First-principles data

Calculations on PtGeSSe (P4mm) with PBEsol yield a density of 8.907 g/cm³, a mean distance to the nearest neighbour of 2.560 Å, a lattice constant a of 3.708 Å, a lattice constant c of 5.135 Å and a mean distance from the Pt site to its 3 nearest neighbours of 2.586 Å. Calculations on Ga3PSb2 (Imm2) with PBE yield a density of 5.028 g/cm³, a mean distance to the nearest neighbour of 2.493 Å, a lattice constant a of 4.225 Å, a lattice constant b of 12.67 Å, a lattice constant c of 5.968 Å and a mean distance from the P site to its 4 nearest neighbours of 2.434 Å. With PBE, we obtain for HfZrWNb2N5 (Imm2) a density of 10.56 g/cm³, a mean distance to the nearest neighbour of 2.193 Å, a lattice constant a of 3.128 Å, a lattice constant b of 4.414 Å, a lattice constant c of 16.16 Å and a mean distance from the W site to its 6 nearest neighbours of 2.226 Å. Calculations on Y3Sc4N7 (Cm) with r2SCAN yield a density of 5.019 g/cm³, a mean distance to the nearest neighbour of 2.278 Å, a lattice constant a of 14.45 Å, a lattice constant b of 3.311 Å, a lattice constant c of 8.126 Å and a β of the conventional cell of 112.1 °. With rev-vdW-DF2, we obtain for hexagonal ScB2N3 (P63/mcm, #193) a density of 2.269 g/cm³, a mean distance to the nearest neighbour of 1.554 Å, a lattice constant a of 4.860 Å, a lattice constant c of 7.771 Å and a mean distance from the Sc site to its 3 nearest neighbours of 2.028 Å. Calculations on orthorhombic Ga2In3YN6 (Amm2, #38) with PBEsol yield a density of 7.593 g/cm³, a mean distance to the nearest neighbour of 2.137 Å, a lattice constant a of 4.625 Å, a lattice constant b of 4.632 Å, a lattice constant c of 13.41 Å and a mean distance from the Y site to its 6 nearest neighbours of 2.328 Å. With PBEsol, we obtain for cubic GeNiSi (F-43m, #216) (biaxial ε∥ = -2%, (001) plane) a density of 6.321 g/cm³, a mean distance to the nearest neighbour of 2.388 Å, a shortest distance from Ge to its first shell of neighbours of 2.388 Å, a longest distance from Ge to its first shell of neighbours of 2.388 Å and a strain normal to the (001) plane of 2.656 %. Calculations on rhombohedral SnVN2 (R-3m, #166) with PBEsol yield a density of 6.971 g/cm³, a mean distance to the nearest neighbour of 2.172 Å, a lattice constant a of 2.933 Å, a lattice constant c of 18.96 Å and a mean distance from the Sn site to its 12 nearest neighbours of 2.816 Å. Calculations on rhombohedral Cd7S4Se3 (R3m, #160) with PBEsol yield a density of 5.208 g/cm³, a mean distance to the nearest neighbour of 2.555 Å, a lattice constant a of 4.202 Å, a lattice constant c of 72.08 Å and a mean distance from the Cd site to its 4 nearest neighbours of 2.575 Å. With PBE, we obtain for tetragonal VTaC2 (P4/mmm, #123) a density of 10.33 g/cm³, a mean distance to the nearest neighbour of 2.169 Å, a lattice constant a of 3.079 Å, a lattice constant c of 4.338 Å and a mean distance from the V site to its 6 nearest neighbours of 2.175 Å. Calculations on tetragonal PbCaZr2O6 (I-42m, #121) with r2SCAN yield a density of 6.397 g/cm³, a mean distance to the nearest neighbour of 2.186 Å, a lattice constant a of 5.716 Å, a lattice constant c of 8.352 Å and a mean distance from the Zr site to its 6 nearest neighbours of 2.094 Å. With PBEsol, we obtain for BaSrRu2O6 (Pmma) (Pmma order with 33% unlike pairs) a density of 7.060 g/cm³, a mean distance to the nearest neighbour of 2.098 Å, a lattice constant a of 5.571 Å, a lattice constant b of 7.866 Å and a lattice constant c of 5.615 Å.